Computed values

We ran HSE06 on tetragonal Pb2B2SiO7 [#113] and found that its calculated lowest direct bandgap is 4.519 eV.
When Pd4Ag2ZnCd [P4/mmm] is calculated with LDA, the lowest Γ-point phonon frequency excluding acoustic modes (imaginary reported as negative) is 87.06 cm-1.